HSE06 on r2SCAN geometries gives a Ga atom (neighbours O at 1.81, 1.84, 1.85 and 1.87 Å; nearest metal Ga at 3.01 Å; 4.33 Å from the defect) at an O vacancy with one H 2.8 Å away (charge 0; as H on metal; the missing O was bonded to 1 In and 2 Ga; the metals nearest to the vacant site are Ga at 2.1 Å, In at 2.2 Å, Ga at 2.6 Å, In at 2.8 Å and Ga at 3.2 Å) in amorphous indium gallium oxide with an atomic In:Ga ratio of 1:5 (remark: a learned potential made the glass; this form is never the stable one in HSE06) an integrated s spin density within the atom's PAW sphere of 0.003 electrons, a p-electron spin moment of the atom within its PAW sphere of 0.003 electrons and an on-site d spin population (PAW sphere) of 0.001 electrons.
RPBE on rescaled rev-vdW-DF2 geometries gives W substituting for one Ni atom at a depth of 1.4 Å in Al-terminated NiAl(100) (remark: the same calculation in rev-vdW-DF2 missed its lab check on pure metals; the clean slab may be magnetic) a formation energy of substitutional W on the Ni site, referenced to solid W and ferromagnetic solid Ni of 1.71 eV.